First-principles data

Formula & Space group & Case & Method & Remark & Result \\
\hline
amorphous In-Ga-Zn oxide (In:Ga:Zn = 1:1:2) & - & In atom (bonded to 6 O at 2.12 to 2.48 Å), defect-free, quenched sample 2 & HSE06 on r2SCAN geometries & such values missed their lab check, which had only other elements; a learned potential made the glass & quadrupole coupling constant C_Q of ¹¹⁵In -115 MHz \\
transformation of H$_{2}$O$_{2}$ plus SiH(SiH$_{3}$)$_{3}$ into Si(OOH)(SiH$_{3}$)$_{3}$ plus H$_{2}$ under aqueous conditions & - & undissociated molecules at 1 mol/L in pure water, no explicit solvent & PBE0-D3(BJ)/SMD//B3LYP-D4 & checked against only a few measurements & ΔG of reaction (25 °C) -11.9 kJ mol⁻¹ \\
monoclinic (P21/c) Hf0.5Zr0.5O2 with Bi on 18.8% of the cation sites and compensating vacancies on 4.69% of the O sites & - & stress-free, one quasi-random Hf13Zr13Bi6O61 cell & r2SCAN+rVV10 & - & effective coordination number (ECN) of O 3.2; mean bond length around O 2.145 Å \\
SiO$_{2}$ on (110) silicon & - & Si atom (bonded to 4 Si at 2.35 to 2.36 Å; 2.5 Å from the defect's centre; 8.4 Å into the Si from the interface) at interstitial H (charge -1; 8.2 Å into the Si from the interface) in a stack & r2SCAN ΔSCF on HSE06 geometries & atoms' shifts narrowly missed their lab check; one small model of the interface; the frozen core made Si's shifts 12% too large in test molecules & Si 2p BE shift (zero at the mean line inside defect-free Si) -0.37 eV \\
perovskite-type BaZrO$_{3}$ & - & (111) film at +2% biaxial strain, space group R-3c, pseudocubic axes a ≤ b ≤ c & PBEsol on r2SCAN+rVV10 geometries & not checked against measurements & mean Born effective charge Z*$_{aa}$ of Ba 2.73 e; mean Ba BEC along b 2.73 e; site-averaged BEC of Ba along c 2.73 e; mean Born effective charge Z*$_{aa}$ of Zr 6.12 e; mean Zr BEC along b 6.11 e; site-averaged BEC of Zr along c 6.11 e \\
amorphous InGaZnO4 of low density (5.24 g/cm³) & - & O atom (bonded to 1 Ga and 2 Zn; 3.91 Å from the defect) at interstitial H (charge -1; as a hydroxyl; nearest metals Zn at 2.3 Å, Zn at 2.6 Å, In at 2.9 Å, In at 3.0 Å and In at 3.3 Å) & r2SCAN & such values missed their lab check; a learned potential made the glass; metals trap two of the electrons, and in HSE06 such forms are almost never as stable as charge +1 & ¹⁷O NMR quadrupolar coupling parameter C_Q 4.21 MHz; electric field gradient asymmetry parameter 0.61 \\
N-terminated rock-salt TiN(111) / MnP-type NiSi(010) junction & - & listed from the bottom up, matched at 15:4 surface cells, strained by up to 3%, each crystal's close-packed rows turned from the last one's by 6° & r2SCAN + Landauer transport & this method missed its lab check on sharp joins of pure metals; an idealized interface & area-normalized resistance 2.80 fΩ m²; ⟨R⟩ for electrons incident from the bottom TiN 81.1 %; mean reflection probability, electrons incident from upper NiSi 57.2 %; Landauer G/A 0.2472 ×10¹⁵ S/m² \\
gas-phase ion-pair formation e⁻ + AsH2(NMe2) → AsH(NMe2)⁺ + H⁻ + e⁻ & - & - & CCSD(T)//ωB97X-D3(BJ) & not checked against measurements & minimum energy thermochemically required for the reaction at 0 K 8.82 eV \\
beryllium–neon neutral-atom pair in isolation & - & lowest electronic state found, head-on collision, by centre-of-mass energy & scalar-relativistic r2SCAN & not checked against measurements & minimum internuclear distance at a collision energy of 1000 eV 0.1995 Å; minimum internuclear distance at a collision energy of 3000 eV 0.1051 Å \\
elementary step CH$_{2}$NH* + * → CHNH* + H* on C54-TiSi$_{2}$(111) with Si termination & - & - & rev-vdW-DF2 & - & carbon-hydrogen distance in the activated complex (bond being broken) 1.68 Å; magnitude of the TS imaginary frequency with the slab atoms held fixed 885 1/cm; net atomic Bader charges summed over the adsorbate in the transition state -1.63 e; ZPE correction to E$_{a}$,fwd -0.15 eV \\
adsorbed SiH$_{4}$ on Mo(110) with preadsorbed (CH$_{3}$)$_{3}$CN at 2.9 per nm² & - & 1.75 nm² cell & rev-vdW-DF2 & this method missed its lab check on clean surfaces; it may split as it lands & binding energy to the surface (negative if bound) -2.29 eV \\
gas-phase dissociative ionization e⁻ + Mo(C4H6)(CO)3 → Mo(CO)3 + 1,3-C4H6⁺ + 2 e⁻ & - & ligand: butadiene & PBE0-D3(BJ)//ωB97X-D3(BJ) & not checked against measurements & minimum energy thermochemically required for the reaction at 0 K 11.01 eV \\
an adlayer of CHC on Ni-terminated δ-Ni2Si(100) (axes b < a < c) & - & 1.05 nm² cell & rev-vdW-DF2 & - & work function for an areal density of 6.7 adsorbates per nm² 3.88 eV; mean net charge per adsorbate from Bader analysis, coverage 6.7 per nm² -1.00 e; work function for an areal density of 7.6 adsorbates per nm² 3.70 eV; mean net charge per adsorbate from Bader analysis, coverage 7.6 per nm² -1.11 e \\
Pt6 cluster adsorbed on monolayer WS$_{2}$ & - & lowest form found, unreacted with the surface & PBEsol & the same calculation in r2SCAN+rVV10 missed its lab check; the program warned about an electronic state & average adatom–adatom binding energy per atom of the cluster, isolated-adatom reference (positive = attractive) 1.10 eV; energy cost of splitting off one atom as an isolated adatom 1.71 eV; formation energy per atom with respect to bulk metal 1.99 eV; E$_{bind}$ per atom, free-atom reference (positive = stable) 4.43 eV; fragmentation energy, N → 4 + 2 atoms, both fragments adsorbed 2.63 eV; fragmentation energy, N → 3 + 3 atoms, both fragments adsorbed 3.25 eV \\
iridium thermal ALD on the Ir(111) surface by alternating IrH(PF$_{3}$)$_{4}$ and CH$_{3}$CH(CH$_{3}$)OH pulses & - & doses: 10 Pa for 2 s then 100 Pa for 10 s, with 5 s purges & a mean-field microkinetic model on RPBE//rev-vdW-DF2 (worse than guessing on published processes) & this model missed its lab check; no growth of Ir; that may be false, as this functional puts deposition too far uphill & net Ir loading per cycle at T = 100 °C 0.00 atoms/nm²; net Ir loading per cycle at T = 200 °C 0.00 atoms/nm²; net Ir loading per cycle at T = 300 °C 0.00 atoms/nm²; net Ir loading per cycle at T = 400 °C 0.00 atoms/nm² \\
Ba$_{3}$Ge$_{5}$ & Cmcm & r2SCAN structure, axes b < a < c & r2SCAN + SOC & - & resistivity–mean free path product for transport along a, constant-λ approximation 39.4 ×10⁻¹⁶ Ω m²; (ρ₀λ)_b, constant mean free path 39.1 ×10⁻¹⁶ Ω m²; ρ₀λ product along c (constant mean free path approximation) 33.4 ×10⁻¹⁶ Ω m²; ρλ product (constant mean free path, from the direction-averaged conductivity) 37.1 ×10⁻¹⁶ Ω m² \\
a-SiO$_{2}$ slab with 4.1 surface OH per nm² & - & bis(ethylcyclopentadienyl)ruthenium adsorbed on a full inhibitor layer of pivalic acid (bound by tBuCOOH + OH* → C5H9O2* + H2O; 2.8 per nm²), less one molecule per cell,, 1.45 nm² cell & transition-state theory on ωB97M-V//r2SCAN+rVV10 & not checked against measurements; one patch of a glass that a learned potential made; the slab has a lower form; with estimated vibrations & k$_{B}$ T² d ln k$_{des}$/dT for molecular desorption at 250 °C 0.97 eV; decadic logarithm of the molecular desorption rate constant in s⁻¹ at 150 °C 6.7; decadic logarithm of the molecular desorption rate constant in s⁻¹ at 250 °C 8.9; decadic logarithm of the molecular desorption rate constant in s⁻¹ at 350 °C 10.4 \\
clean Cu(100) & - & surface Cu atom (bonded to 8 Cu, and to O of the adsorbate; 0.1 Å above the adsorbate-free surface's top heavy atom) beside intact adsorbed EtOH, coverage 0.99 per nm² & r2SCAN on r2SCAN+rVV10 geometries & - & ground-state partial charge on Cu from Bader analysis 0.17 e; Bader charge on Cu in the core-hole state, including the charge of the hole 0.65 e \\
WSi$_{2}$ & I4/mmm & C11b structure, in shear on (110) along [1-11], other stresses relaxed & RPBE & - & τ$_{true}$(γ = 21%) 25.8 GPa; τ$_{true}$(γ = 24.5%) 26.3 GPa; τ$_{true}$(γ = 28%) 25.5 GPa \\
hydroxylated m-HfO$_{2}$($\bar{1}$11) slab with 2.3 singly coordinated and 2.3 bridge-bonded OH groups per nm² of surface & - & F atom (bonded to W; F-W 1.84 Å; one of 2 alike) of intact adsorbed WF6, coverage 0.76 per nm² & HSE06 ΔSCF on r2SCAN+rVV10 geometries & not checked against measurements & F 1s binding energy shift relative to F bonded to W in gas-phase WF$_{6}$ -3.06 eV \\
Ta$_{2}$N & P$\bar{3}$1m & Cl interstitial, Cl takes a site of N and pushes that atom out, under 1 bar each of HCl and H2, if no compound forms & r2SCAN & not checked against measurements; the lowest interstitial has a host atom off its site, which may take a high barrier to reach & base-10 logarithm of the solid solubility of chlorine at 100 °C in atoms per matrix atom -91.1; base-10 logarithm of the solid solubility of chlorine at 400 °C in atoms per matrix atom -53.0; base-10 logarithm of the solid solubility of chlorine at 800 °C in atoms per matrix atom -35.3 \\
a-HfO$_{2}$ on a-In$_{3}$GaZn$_{2}$O$_{8}$ & - & Hf atom (bonded to 6 O at 2.02 to 2.25 Å; 0.1 Å into the amorphous In3GaZn2O8 from the interface) in a stack & HSE06 & one small model of the interface & IAO partial charge on Hf in the ground state 1.62 e \\
manganese–niobium neutral-atom pair in isolation & - & lowest electronic state found, head-on collision, by centre-of-mass energy & scalar-relativistic Hartree-Fock & not checked against measurements & minimum internuclear distance at a collision energy of 10 eV 1.575 Å; minimum internuclear distance at a collision energy of 30 eV 1.269 Å; minimum internuclear distance at a collision energy of 100 eV 1.004 Å; minimum internuclear distance at a collision energy of 300 eV 0.798 Å; minimum internuclear distance at a collision energy of 1000 eV 0.591 Å; minimum internuclear distance at a collision energy of 3000 eV 0.4094 Å \\
second saddle point on the path by which HF and H$_{3}$O⁺ together cleave the Si–O bond of the SiO$_{2}$ model compound Si(OSiH$_{3}$)(OH)$_{2}$-OSiH$_{3}$ in water & - & 3 further explicit waters, etchant at 1 mol/L, its parts already together, associative path; at this point: H transfer & ωB97M-V/SMD//B3LYP-D4 & - & Si(central)–O(leaving) Wiberg index 0.68; central Si atomic charge (IAO) 1.93 e; IAO partial charge of the leaving oxygen atom -1.01 e \\
splitting of adsorbed CH$_{3}$CH$_{2}$C into adsorbed CH$_{3}$CHC and one hydrogen adatom on the silicon-terminated (210) face of TiSi (axis lengths b < c < a) & - & - & harmonic transition-state theory on rev-vdW-DF2 & this method missed its lab check on barriers & decadic logarithm of the forward rate coefficient in s⁻¹ at 200 °C 8.5; decadic logarithm of the forward rate coefficient in s⁻¹ at 300 °C 9.3; decadic logarithm of the forward rate coefficient in s⁻¹ at 400 °C 9.9; log10(k$_{rev}$/s⁻¹) at 300 °C, per site at unit coverages 10.2 \\
CH$_{2}$CHC(O)CHCHCHC* → CH$_{2}$CHC(O)CHCCHC* + H* on Ni(111) & - & - & optB88-vdW//rev-vdW-DF2 & not checked against measurements; close to its periodic image, so may depend on the cell's size & surface reaction energy ΔE, each adsorbate in its own cell 0.25 eV \\
(100) face of β-ZrF$_{4}$ & - & reaction Zr(CF3COO)3* + F* + CF3COOH(g) → Zr(CF3COO)4* + HF(g) at a top Zr atom (originally bonded to 6 F), 1.54 nm² cell & rev-vdW-DF2//r2SCAN+rVV10 & not checked against measurements; a state may be metastable & reaction energy of the ligand uptake step 0.55 eV \\
HF/β-Si$_{3}$N$_{4}$(10$\bar{1}$0) (0.8 molecules nm⁻² adsorbed on the clean surface) & - & reaction HF(g) → HF(surface, split or whole), 1.32 nm² cell & RPBE//r2SCAN+rVV10 & not checked against measurements; a rebuilt layer, which a real surface needn't reach & ΔE$_{r}$ averaged over coverage from 0 to this value -4.13 eV \\
gas-phase reaction TiEt4 → TiEt3 + Et & - & - & a collision-limit estimate on r2SCAN-D4//PBE0-D3(BJ) & not checked against measurements & log10(k∞,max/s⁻¹) at 200 °C -7.2; log10(k∞,max/s⁻¹) at 300 °C -2.5; log10(k∞,max/s⁻¹) at 400 °C 0.7 \\
a-TiO$_{2}$ slab with 4.1 surface OH per nm² & - & reaction O-H* + MoCl5 → O-MoCl4* + HCl at a full inhibitor layer of aniline (bound by aniline + OH* → C6H6N* + H2O; 2.7 per nm²), 1.46 nm² cell, gas at 10 Pa & transition-state theory on r2SCAN+rVV10 & not checked against measurements; from a constrained structure, not a true saddle; its electronic state is in doubt; one patch of a glass that a learned potential made; the products lie above the transition state; with estimated vibrations & log10(r$_{net}$ / s⁻¹) per site at 250 °C, competing reactions neglected 2.6; log10(r$_{net}$ / s⁻¹) per site at 400 °C, competing reactions neglected 2.0; log10(r$_{net}$ / s⁻¹) per site at 550 °C, competing reactions neglected 1.4 \\
CdS & P6$_{3}$mc & Co substituting for Cd at the I2 intrinsic stacking fault on (0001), charge 0 & r2SCAN & not checked against measurements & ΔE$_{seg}$ (site adjacent to the fault plane, nearest position, negative = segregation favored) -0.015 eV; Δγ per 1% of sites (dilute random solution estimate) -0.6 mJ/m² \\
gaseous (cyclopentadienyl)indium (InCp) & - & In atom (bonded to 5 C), isolated molecule & HSE06 ΔSCF on r2SCAN+rVV10 geometries & its lab check passed, but lacked some of these elements & In 3d5/2 core-level shift vs. In bonded to 3 C in gas-phase TMIn 0.15 eV \\